Na2HfO3 (C2/c) by r²SCAN → lowest zone-centre optic mode frequency (negative when imaginary) 97.90 cm⁻¹, mean clamped-ion dielectric constant 2.818, mean long-wavelength refractive index 1.679
Ag3Pt4Zn (I4/mmm) by PET-OMAD-S (machine-learned potential) (remark: without LO-TO splitting) → highest optical phonon frequency at Γ 207 cm⁻¹
Ba₄FeCoO₆ (C2/m) by r²SCAN → highest phonon frequency at q = 0 for the cell used in the calculation 488.5 cm⁻¹, maximum spin magnetic moment on a single atom 3.307 μ_B, E_mix (ref. Ba₂FeO₃ and Ba₂CoO₃, both Immm) -25.37 meV atom⁻¹
zinc-blende MgSe, biaxial ε∥ = -1.6%, (001) plane by PET-OMat-S+D3(BJ) (machine-learned potential) → strain energy 1.687 meV atom⁻¹, average in-plane stress (σxx + σyy)/2 (tensile > 0) -0.673 GPa
CaAl₂Te₄ (I422), at the lattice parameters of SrAl₂Te₄ by LDA → computed band gap Eg 1.17 eV
Ti2ZrRh (P4/mmm) by LDA → mean density of states in a window of roughly ±0.2 eV centred on EF 1.119 states/eV per atom, average Fermi velocity 2.750 10⁵ m/s
Ba₂CaSe₃ (P-3m1) by GGA-PBEsol → bulk modulus K 43 GPa
TaRu₅ (Cmmm) by HSE06 (remark: without LO-TO splitting) → highest optical phonon frequency at Γ 252 cm⁻¹